Within r²SCAN+rVV10, the band of the Si-H stretch of SiH bonded to Ge and two Si (one mode per cell) beside the reacting site before the step PH3(g) → PH2* + H* (at two bonded surface atoms (bare Ge and bare Ge)) on Si(110) surface with all other sites capped by H (1.3 nm² cell) is found to have an average interatomic distance in the bonds that stretch of 1.497 Å and a k_∥ (Cartesian, interatomic, along the bond) of 15.6 eV/Å².
Within DFT-r2SCAN, tantalum carbide (TaC) [Fm3̄m] (in tension along [110], other stresses relaxed) is found to have a lateral strain ε_lat parallel to [001] at 1% axial extension of -0.1 %, a lateral strain ε_lat parallel to [001] at 2.5% axial extension of -0.2 %, a lateral strain ε_lat parallel to [001] at 5% axial extension of -0.6 % and a lateral strain ε_lat parallel to [001] at 7.5% axial extension of -1.0 %.
An O atom (bonded to 1 In and 2 Ga; 3.91 Å from the defect) at interstitial H (charge -1; as a hydroxyl; nearest metals Ga at 2.2 Å, Ga at 2.3 Å, In at 2.7 Å, Ga at 3.3 Å and Ga at 3.6 Å) in non-crystalline In-Ga oxide of metal composition In:Ga = 1:5 was studied in LAK on r²SCAN geometries (remark: such values missed their lab check; a learned potential made the glass; the structure isn't a minimum in HSE06; it may ionize in a larger cell; metals trap two of the electrons, and in HSE06 such forms are almost never as stable as charge +1), where its NQCC C_Q for ¹⁷O equals 4.90 MHz.
Within HISS, interstitial H near the interface of orthorhombic HfO2(100) on amorphous SiO2 (1.9 Å into the amorphous SiO2 from interface 1, bonded to 1 O at charge +1, bonded to 1 Si at charge -1) (remark: one site in one model; a metastable level in HSE06; the H stays a proton, with its electrons on the stack's own atoms; the same calculation in HSE06 missed its lab check) is found to have a CTL (+1/0) relative to the o-HfO₂ VBM of 6.46 eV.
Within PBEsol on r²SCAN+rVV10 geometries, a slab of Pca2_1 Hf₀.₅Zr₀.₅O₂(001) in contact on both sides with the Si face of short-circuited CoSi₂(001) electrodes (8 cation planes thick, ordered alloy, fluorite-type CoSi2 strained to fit the film, abrupt single-domain model, polarization counted from cubic fluorite, with 1/2 H added for each outermost cation at its top interface) (remark: not checked against measurements; the electrode is strained by up to 5.1%) is found to have a ΔΦ_Bn (mean of top and bottom interfaces, up minus down polarization) of -0.19 eV and an up-polarity energy with respect to down polarity of 0.50 J/m2.
SiCl₃CH₃* dissociation into CH₃* and SiCl₃* on the Si/Ti-terminated Ti₅Si₃(0001) surface was studied in optB88-vdW//rev-vdW-DF2 (remark: not checked against measurements; the program warned about an electronic state), where its reaction energy E_rxn, non-interacting separate adsorbates equals -2.32 eV.
Within r²SCAN ΔSCF on r²SCAN+rVV10 geometries, a C atom (in C6H15O3Ti; bonded to H, O and 2 C; one of 2 alike) of the adsorbed product of the step O-Ti(OiPr)3* + H2O → O-Ti(OH)(OiPr)2* + iPrOH (earlier: Ti(OiPr)4 binds at O-H and loses OiPr as iPrOH) on am-InGaZnO₄ with a surface OH concentration of 6.9 per nm² (coverage 0.86 per nm²) (remark: its lab check passed, but had no case like this; one small patch, and a learned potential made the glass; the surface is metastable, as it has a lower form; the product may have lower forms) is found to have a C 1s binding energy (referenced to the vacuum level of the adsorbate-free surface, calibrated to one measured line) of 291.39 eV.
A C atom (bonded to 3 H and N; one of 4 alike) of intact adsorbed Zr(NEtMe)4 on pristine Mo(110) (coverage 0.65 per nm²) was studied in PBEsol ΔSCF on r²SCAN+rVV10 geometries (remark: its lab check passed, but had no case like this), where its C 1s core-level binding energy (CLBE, Fermi-level reference, aligned to one measured peak) equals 285.47 eV.
The S–vacancy complex (S_{O}–Va_{O}) in monoclinic hafnia (charge -1, spin 1/2, on the O site with 3 Hf at a mean 2.08 Å and the O site with 3 Hf at a mean 2.08 Å, about C1 symmetry, nucleus: Hf with 7 O at 2.05 to 2.24 Å, 3.38 Å from the atom with the most spin) was studied in DFT-HSE06 (remark: hardly checked against measurements for such a metal; this charge is never the stable one; the orbital term is left out, and may be large; the isotropic part lacks core polarization), where its ¹⁷⁷Hf Fermi contact hyperfine interaction equals 14.8 MHz and its ¹⁷⁷Hf anisotropic hyperfine parameter b (A∥ = a + 2b) equals 0.50 MHz.
Within r²SCAN+rVV10, oxygen-modified NiSi(010) (initially bare, 3.5 adsorbed O/nm², Pnma indexing with b as the smallest lattice constant) (1.13 nm² cell) (remark: a rebuilt layer, which a real surface needn't reach; the starting surface has a lower form) is found to have a number of back bonds broken in the simulation cell of 4.
a lone Ag adatom at a square-microfaceted A step on Os(0001) was studied in r²SCAN+rVV10 (remark: this method missed its lab check on barriers), where its upper-terrace diffusion barrier (hopping) equals 0.099 eV, its energy barrier for hops parallel to the step, at its lower edge equals 0.372 eV, its activation energy for hopping down over the step edge, starting at the upper edge equals 0.203 eV and its Ehrlich–Schwoebel barrier for hopping (step-descent saddle energy minus terrace saddle energy) equals 0.093 eV.
the reaction Si₃H₈* → SiH₃SiH₂* + SiH₃* on Si-terminated tetragonal MoSi₂(112) precovered with 14.5 F per nm² (1.24 nm² cell) was studied in rev-vdW-DF2 (remark: this method missed its lab check on clean surfaces' barriers; the surface itself rearranges; the layer rearranges into a higher form than its reference, and a lower one may exist; an adsorbed state may be short-lived; the layer has a lower arrangement that the search missed; counts from the reactant's rearranged layer; may include a further rebuilding of the surface; no saddle, and the path may rise further), where its proposed-path peak energy vs. separately adsorbed products equals 1.84 eV.
Within r²SCAN+rVV10 with HSE06 band edges, a Cr interstitial defect (Crᵢ) in ordered Mg₀.₇₅Cd₀.₂₅Te [P4̄3m] (an ordered alloy) (remark: a lower state may be missing; a further charge may be stable) is found to have a highest thermodynamically stable charge state of 2 e and a lowest stable charge state of 0.00 e.
Within DD-r²SCAN, Zn on Y's site in cubic Y2O3 [Ia-3] (on the Y site with 6 O neighbours at a mean 2.28 Å, net spin 1 μB at charge 0 and 0 μB at charge -1) (remark: the same atoms are lower as another defect; the host also self-traps holes; such values missed their lab check) is found to have a spectral width of the emission at T = 0 K (h⁺ capture, initial q = -1) of 0.49 eV.
Co_3 cluster on the clean AlN(101̄0) surface (lowest form found, unreacted with the surface) was studied in r²SCAN+rVV10 (remark: this method missed its lab check), where its average adatom–adatom binding energy per atom of the cluster, isolated-adatom reference (positive = attractive) equals 0.63 eV, its detachment energy of one atom to an isolated adatom equals 0.87 eV and its mean adsorption energy per atom relative to free atoms (positive = exothermic) equals 3.35 eV.
An O atom (bonded to 2 In and 2 Zn; 3.83 Å from the defect) at an O vacancy (charge +2; the missing O was bonded to 4 Zn; nearest metals Zn at 1.9 Å, Zn at 2.1 Å, Zn at 2.4 Å, Zn at 2.9 Å and Zn at 2.9 Å) in non-crystalline In-Zn oxide of metal composition In:Zn = 1:3 was studied in DFT-r2SCAN (remark: such values missed their lab check; a learned potential made the glass), where its NQCC C_Q for ¹⁷O equals -3.43 MHz and its asymmetry parameter of the nuclear quadrupole interaction equals 0.61.
Within transition-state theory with Eckart tunneling on ωB97M-V//ωB97X-D3(BJ), the gas-phase protolysis TiCpCl2F + HF → TiCpClF2 + HCl (remark: this method missed its lab check on rates) is found to have a log₁₀ of the rate coefficient in cm³ molecule⁻¹ s⁻¹ at 100 °C in the high-pressure limit of -17.6, a log₁₀ of the rate coefficient in cm³ molecule⁻¹ s⁻¹ at 200 °C in the high-pressure limit of -16.7, a log₁₀ of the rate coefficient in cm³ molecule⁻¹ s⁻¹ at 300 °C in the high-pressure limit of -16.1 and a log₁₀ of the rate coefficient in cm³ molecule⁻¹ s⁻¹ at 400 °C in the high-pressure limit of -15.7.
Within DFT-HSE06, threefold-coordinated Si atom bonded to two Si and one O, close to the Al₂O₃/Si(001) interface (0.6 Å into the Si from interface 2, the lower (001) face of Si against Al2O3, total charge 0, reaction: Si• + HCl → Si-Cl + H) (remark: one path at one site in one model; an end point may not be fully relaxed; not checked against measurements) is found to have a reaction energy ΔE_r with non-interacting reactants and non-interacting products of 0.43 eV.
WF₆ adsorbed on hydroxylated α-Al₂O₃(0001), with 5.1 terminal OH and 5.1 bridging OH per nm² (coverage 0.73 per nm², reacted: WOF6 (with O from the surface, on Al)) was studied in RPBE-D3//r²SCAN+rVV10 (remark: not checked against measurements; other products may be lower), where its reactive adsorption energy E_ads vs. gas-phase adsorbate (more negative = stronger binding) equals -0.98 eV.
Within r²SCAN+rVV10, B1 SrO with 2 substitutional Mg on the Sr sublattice per 16-formula-unit supercell (one quasi-random cell, stress-free, space group Cm, pseudocubic axes a ≤ b ≤ c) (remark: not checked against measurements; includes local shifts around the defects) is found to have a site-averaged Sr polar displacement δ_a of 0.015 Å, an average polar displacement of Sr along b of 0.036 Å, a mean polar off-centring of strontium along the c axis of 0.036 Å and a P_ion (formal charges) of 9.6 μC/cm2.
P trapped at a vacancy of Pt in PtAl2 [Fm-3m] (P next to 8 Al, including the vacancy's formation, P taken from P2 gas, removed Pt referred to the pure element) was studied in DFT-r2SCAN (remark: not checked against measurements), where its E_sol (no ZPE) equals 0.26 eV and its ZPE-corrected solution energy equals 0.28 eV.
Within LAK on r²SCAN geometries, a Zn atom (bonded to 4 O; to 5 O without the defect; 2.92 Å from the defect) at interstitial H (charge +1; as a hydroxyl; nearest metals Ga at 2.3 Å, Ga at 2.8 Å, Ga at 2.9 Å, Zn at 2.9 Å and Ga at 3.1 Å) in amorphous Ga-Zn oxide (Ga:Zn = 5:1) (remark: such values missed their lab check; a learned potential made the glass) is found to have a C_Q(⁶⁷Zn) of 27.1 MHz.
Within r²SCAN+rVV10, the reaction Ga(C2H5)3(g) + H* → Ga(C2H5)2* + C2H6(g) (exchange with a surface group; the molecule's C atom bonds to the surface group's H atom, and the rest of the molecule stays on the surface) at a surface P atom on H-covered 2×2 GaP(001) surface (one H on each dimer, 1.18 nm² cell) (remark: not checked against measurements; includes a rearrangement after desorption) is found to have a desorption energy of the gas-phase product of -0.10 eV.
The band of the rock of CH3 bonded to Si (mixed with the antisymmetric Si-C stretch of CH3 bonded to Si; motion of the slab's own bonds; the 3rd highest in wavenumber of 3 such; 2 modes per cell) at the reacting site before the step O-SiMe3* + SiH2(NEt2)2 → O-SiH2(NEt2)* + SiMe3(NEt2) (earlier: SiMe3(NMe2) binds at O-H and loses NMe2 as HNMe2) on (101)-oriented alpha-cristobalite SiO₂ with 4.9 Q3 Si-OH surface sites per nm² (1.6 nm² cell) was studied in rev-vdW-DF2 (remark: not checked against measurements; less sure, as it couples to atoms that were held), where its absolute IR intensity A per cell (E-field perpendicular to the surface) equals 0.2 km/mol.
Within DFT-r2SCAN, Ge substituting for In at the P core of a 90° Shockley partial in indium phosphide (InP) [F4̄3m] (Burgers vector 1/6⟨112⟩, line along ⟨110⟩, glide plane (111), core structure: glide set, with the double-period reconstruction, one defect per 16.7 Å of line) (remark: not checked against measurements; includes the potential of a charged line, which depends on the cell) is found to have a charge transition level ε(+1/-1) at the dislocation core, relative to the bulk VBM of 0.82 eV.
the bimolecular oxidative-addition reaction between Ir(CH₂CHCH₂)(CO)₃(g) and CH₄(g) producing IrH(CH₂CHCH₂)(CH₃)(CO)₃(g) was studied in ωB97X-D3(BJ), where its Hirshfeld charge at the Ir center of the product equals 0.12 e.
An O atom (bonded to 3 In at 2.13 to 2.16 Å) in non-crystalline In-Ga oxide of metal composition In:Ga = 1:1 (defect-free, quenched sample 5) was studied in DFT-r2SCAN (remark: such values missed their lab check; a learned potential made the glass), where its NQCC C_Q for ¹⁷O equals 2.57 MHz and its asymmetry parameter of the nuclear quadrupole interaction equals 0.66.
An ordered monolayer of the amine C12H27N (R-NH2 → RNH2*, R = dodecyl) on pristine Ag(111) (5.56 molecules per nm², 2 per cell) was studied in rev-vdW-DF2 (remark: this kind of calculation missed its lab check; not every molecule is bonded to the surface), where its monolayer thickness (top atom of the uncoated surface to top atom of the molecules, excluding H) equals 17.2 Å.
Within DFT-PBEsol, the band of the C-H stretch of CH3 bonded to two Si (the highest in wavenumber of 3 such; one mode per cell) at the reacting site after the step SiMe3(NMe2) → SiMe3* + NMe2* on bare β-Si3N4(0001) (1.5 nm² cell) (remark: not checked against measurements; the product may have lower forms; rough, from few k-points) is found to have an I_IR per cell (in-plane, x + y) of 1.9 km/mol.
Within r²SCAN on HSE06 geometries, a B antisite on the N site (B_{N}) in h-boron nitride (at the measured lattice, charge -1, spin 1/2, about C3v symmetry, nucleus: N with 3 B at 1.44 to 1.45 Å, 4.08 Å from the atom with the most spin, mean of 3 alike) (remark: in a test radical the isotropic part was over 25% off the all-electron value) is found to have an isotropic hyperfine parameter A_iso of ¹⁴N of 0.49 MHz and a ¹⁴N anisotropic hyperfine constant b (A∥ = a + 2b) of 0.25 MHz.
an isolated slab with 6 metal-atom layers built from bulk ferroelectric Pca21 Hf₀.₅Zr₀.₅O₂ in the (111) orientation (polar axis c, Hf and Zr in alternate planes, with 1 × (OH⁻ added on the positive face and H⁺ added on the negative face), doped with 2 La for Hf and 1 O vacancy per 45 Å² cell, dopants in the middle layers) was studied in r²SCAN+rVV10 (remark: not checked against measurements; the doped film is only metastable), where its average bond-vector distortion on doping, cation layer 1 counted from the P⁺ face equals 0.03 Å, its average bond-vector distortion on doping, cation layer 2 counted from the P⁺ face equals 0.14 Å, its average bond-vector distortion on doping, cation layer 3 counted from the P⁺ face equals 0.63 Å, its average bond-vector distortion on doping, cation layer 4 counted from the P⁺ face equals 0.74 Å, its average bond-vector distortion on doping, cation layer 5 counted from the P⁺ face equals 0.28 Å and its average bond-vector distortion on doping, cation layer 6 counted from the P⁺ face equals 0.10 Å.
Within PBEsol on HSE06 geometries, the Si–vacancy complex (Si_{Zr}–Va_{O}) in monoclinic zirconium dioxide [P2₁/c] (charge -1, spin 1/2, on the O site with 3 Zr at a mean 2.09 Å, about C1 symmetry, nucleus: Zr with 7 O at 2.04 to 2.29 Å, 3.41 Å from the atom with the most spin) (remark: the isotropic part is numerically unsure by about 3 MHz; the isotropic part lacks core polarization) is found to have a ⁹¹Zr isotropic hyperfine coupling constant of -9.27 MHz.